First-principles data

Compound; Space group; Case; Method; Remark; Result; experimental value
WInO4 (tungsten indium oxide); P-3m1, No. 164; ε_biax = -3% in the (10-10) plane, all other strains zero; DFT (r2SCAN); -; "energy relative to the unstrained cell 11.11 meV/atom; mean in-plane stress, positive in tension -3.090 GPa"; -
Ta5Mn4Ni intermetallic; P4/mmm, No. 123; ε_biax = +3% in the (001) plane, all other strains zero; hybrid DFT (HSE06); -; "density of states within about 0.2 eV of the Fermi level 0.376 states/eV per atom; energy relative to the unstrained cell 43.26 meV/atom; mean in-plane stress, positive in tension 15.31 GPa"; -
Sn7S5SeTe; R3m, No. 160; -; hybrid DFT (HSE06); -; calculated band gap 0.4 eV; -
CsY2H7 (cesium yttrium hydride); Cmmm, No. 65; -; TPSSh; -; calculated smallest direct gap 3.409 eV; -
bcc Fe; Im-3m; +3% biaxial strain in the (110) plane; DFT (PBEsol); -; "density 8.283 g/cm³; mean distance to the nearest neighbour 2.400 Å; shortest distance from Fe to its first shell of neighbours 2.400 Å; longest distance from Fe to its first shell of neighbours 2.484 Å; strain normal to the (110) plane -2.244 %"; unstrained Fe (alpha, Im-3m): density = 7.874 g/cm³
IrNi7Ge4 (iridium nickel germanide); P-3m1, No. 164; -; r2SCAN+rVV10; -; formation energy -0.2 eV/atom; -
ordered Mg0.5Hg0.5Se; I-42d, No. 122; -; PET-OMAD-S (machine-learned potential); -; volume 27 Å³/atom; -
PbSn2ZnSe4 (lead tin zinc selenide); P2/m, No. 10; -; PET-OMat-S (machine-learned potential); -; volume 26 Å³/atom; -
Mn5Ni intermetallic; Amm2, No. 38; +1% uniaxial deformation along [010]; DFT (r2SCAN); -; "density of states within about 0.2 eV of the Fermi level 1.258 states/eV per atom; energy relative to the unstrained cell 0.857 meV/atom; uniaxial stress, positive in tension 2.850 GPa"; -
MnIr2Sn intermetallic; Fm-3m, No. 225; -; DFT (r2SCAN); -; lowest optical phonon at the zone centre (negative if imaginary) 130.6 cm⁻¹; -
cesium triiodide (CsI3); R-3m, No. 166; -; HSE06+BSE; -; "binding energy of the lowest direct exciton 2.495 eV; energy of the lowest bright exciton 2.257 eV"; -
RbZn4As3 (rubidium zinc arsenide); P4/mmm, No. 123; +1% (001) biaxial strain; MACE-MPA-0 (machine-learned potential); without LO-TO splitting; highest zone-center phonon frequency 204 cm-1; -